Crystal & Space group & System & Functional & Average distance from each atom to its closest neighbor [Å] & Slab thickness between the outermost nuclei [Å] & min. internuclear distance [Å] \\
\hline
(11-20)-oriented rhombohedral ScZr$_2$Rh$_4$Zn surface & #166 & 6.7 Å film & r2SCAN & 2.665 & 4.783 & 2.612 \\
(11-20)-oriented Nb$_2$CuC MAX phase surface & - & 6.2 Å film & r2SCAN & 2.149 & 4.645 & 2.039 \\
(0 0 1)-oriented tetragonal IrPt$_8$ surface & #139 & 5.8 Å film & r2SCAN & 2.713 & 3.808 & 2.676 \\
(1 0 0)-oriented tetragonal Rb$_2$TiCl$_4$Br$_2$ surface & #139 & 7.1 Å film & HSE06 & 2.621 & 6.812 & 2.286 \\